First-principles data

Ga₃InRh₄Ca₂ [P4̄m2, No. 115]
functional: r²SCAN
unscreened plasma frequency: 3.62 eV
Fermi-surface rms average of vF: 5.16 ×10⁵ m/s
resistivity–mean free path product (ρλ): 20.2 ×10⁻¹⁶ Ω m²
min. plasma freq.: 2.73 eV
plasma frequency along the direction where it is highest: 3.98 eV
resistivity–mean free path product along the best axis: 16.9 ×10⁻¹⁶ Ω m²